Calculated properties

Formula & Symmetry & Case & Theory & Remark & Result \\
\hline
Ca3SeC3 & P-6m2 & - & SevenNet-l3i5 (machine-learned potential) & - & G$_{VRH}$ 25.45 GPa; VRH-averaged elastic modulus E 65.93 GPa; elastic stiffness c11 90.80 GPa; elastic stiffness c12 48.55 GPa; elastic stiffness c13 23.00 GPa; elastic stiffness c33 112.5 GPa \\
BaSrZn4O6 & C2/m & - & MACE-MPA-0+D3(BJ) (machine-learned potential) & - & formation energy per atom -2.00 eV/atom \\
CuTlTe2 & I-42d & - & r²SCAN+SOC & - & average volume per atom 31.3 Å^3/atom \\
RbAlSi & P6$_3$/mmc & - & r²SCAN & without LO-TO splitting & highest Γ-point phonon frequency 441 cm^-1 \\
ScAgZnAl & F$\bar{4}$3m & - & MACE-MPA-0 (machine-learned potential) & - & formation energy per atom -0.32 eV/atom \\
Ta$_5$Pt$_3$ & Cmmm & - & r²SCAN+SOC & - & calculated E$_g$ 0.00 eV \\
ordered Ga$_{0.8}$Al$_{0.2}$P & I$\bar{4}$m2 & - & AM05 & - & calculated minimum vertical band gap 1.517 eV \\
Ga3AlSbP3 & Pm & - & GFN1-xTB (tight binding) & - & G$_{VRH}$ 33.28 GPa; VRH-averaged elastic modulus E 85.58 GPa; Poisson's ratio (Hill) 0.286; H$_V$ (empirical estimate) 5.025 GPa; polycrystalline longitudinal elastic wave velocity v$_l$ 5.267 km s⁻¹; isotropic aggregate V$_S$ 2.884 km s⁻¹ \\
Ca$_2$Sn$_3$O$_8$ & C2/m & - & r²SCAN & - & shortest center-to-vertex distance in the Sn coordination polyhedron 2.039 Å; maximum first-shell bond length around tin 2.162 Å \\
Ta4Au & Fmmm & -1% biaxial strain in the (010) plane & HSE06 & - & electronic density of states near the Fermi level (within about 0.2 eV) 0.684 states/eV per atom; E$_{strained}$ − E$_{unstrained}$ 3.640 meV per atom; average in-plane normal stress (+ tensile, − compressive) -3.347 GPa \\
ordered CuIn$_{0.5}$Ga$_{0.5}$SeS & Fmm2 & under uniaxial strain of -1.5% in the [010] direction & r²SCAN & - & maximum first-shell bond length around selenium 2.582 Å; mean lateral strain ε$_{lat}$ 0.454 % \\
Bi$_2$OS$_2$ & P4/nmm & - & rVV10 & - & average volume per atom 22.8 Å^3/atom \\